Compound & Symmetry & System & Method & Share of the lattice thermal conductivity that is tunnelling between modes at 300 K by the Boltzmann equation in a learned potential [%] & Share of the heat-carrying phonons' scattering that is by four-phonon collisions at 300 K by the Boltzmann equation in a learned potential [%] & Free path beyond which half of the heat is carried at 300 K by the Boltzmann equation in a learned potential [nm] \\
\hline
Ba3TeO6 & P21/c & temperature: 300 & Boltzmann equation in PET-MAD, on a structure that the potential relaxed and DFT didn't & 46 & 10 & 2.2 \\